Computed values

We ran r²SCAN+SOC on RhCuAl [P-3m1] and found that its density of states within about 0.2 eV of the Fermi level is 0.468 states/eV per atom.
We ran rev-vdW-DF2 on PdWHf2 [P4/mmm, #123] (uniaxial ε_[110] = +4.5%, ε⊥ = 0) and found that its density of states within about 0.2 eV of the Fermi level is 0.740 states/eV per atom, its mean Fermi velocity is 4.113 10⁵ m/s, its energy relative to the unstrained cell is 28.03 meV/atom and its uniaxial stress, positive in tension is 10.23 GPa.